Simulation summary

When Si–O bond cleavage by H3PO4 in the low-k organosilicate cluster model Si(CH3)(OH)2-OSiH3 in aqueous solution (2 added explicit waters, c(etchant) = 1 mol/L, along the associative path) is calculated with ωB97M-V/C-PCM//B3LYP-D4 (remark: this method missed its lab check), the free energy of the pre-reaction complex with respect to the isolated reactants at 25 °C is 9.2 kJ mol⁻¹, the ΔG‡(TS1) vs. separated reactants (Si–O formation, 25 °C) is 68.2 kJ mol⁻¹, the free energy of the adduct intermediate relative to the isolated reactants at 25 °C is 56.5 kJ mol⁻¹, the ΔG(separated reactants → TS2) for Si–O bond cleavage with 3 transfers of H at 25 °C is 77.1 kJ mol⁻¹ and the G(product complex) − G(separated reactants) at 25 °C is 16.6 kJ mol⁻¹. When a Tc_{Si} center in alpha-quartz O2Si (charge -1, spin 2, about C2 symmetry, nucleus: Si with 4 O at 1.57 to 1.63 Å, 3.29 Å from the atom with the most spin, mean of 2 alike) is calculated with DD-PBE0 on HSE06 geometries, the spin density integrated over the atom's Voronoi cell is 0.012 electrons. We ran optB88-vdW//rev-vdW-DF2 on IrCl(CO)3 on Si/Ir(111) at an Si precoverage of 7.8 atoms/nm² (surface cell area 1.03 nm²) (remark: the same calculation in rev-vdW-DF2 missed its lab check on clean surfaces; a bond is so stretched that an adsorbate may be little more than its pieces; it may split as it lands) and found that its E_ads (negative if bound) is -2.35 eV and its ΔΔE_ads vs. clean surface (positive = weaker binding) is 0.88 eV. We ran r2SCAN+rVV10 on the Au(111) surface carrying 3.4 adsorbed fluorine atoms per nm², with no termination before adsorption (0.87 nm² surface cell) and found that its total number of ruptured back bonds in the cell is 0.